DFT results

RbSb (rubidium antimonide) (space group P2₁/c, #14), (010) surface plane, 17.9 Å film
functional: WC
work function: 2.56 eV

Au₅Zn₂ intermetallic (space group C2/c, #15), (001) surface plane, 3.7 Å film
functional: hybrid DFT (HSE06)
work function: 4.43 eV

Nb₂RuTe₄ (niobium ruthenium telluride), (110)-cut slab, about 11 Å thick (on the ordered crystal's own axes)
functional: hybrid DFT (HSE06)
work function: 4.61 eV

MnCo₂Ga₈ intermetallic (space group Cmmm, #65), (110) surface plane, 19.2 Å film
functional: hybrid DFT (HSE06)
remark: doubtful
work function: 4.23 eV

NiAlP (nickel aluminum phosphide), (110)-cut slab, about 12 Å thick (on the ordered crystal's own axes), with Ga for the outermost Al
functional: SOGGA
work function: 4.58 eV

ZrGa₂ intermetallic (space group Cmmm, #65), (010) surface plane, 19.2 Å film
functional: DFT (PBEsol)
work function: 4.00 eV

PuOsB4 (space group Cmmm), (010) surface, 14.1 Å film
functional: DFT (PBEsol)
remark: not the ground state
work function: 3.15 eV

MoNiAu2 (space group P4mm), (110) surface, 3.9 Å film
functional: r2SCAN+rVV10
work function: 4.86 eV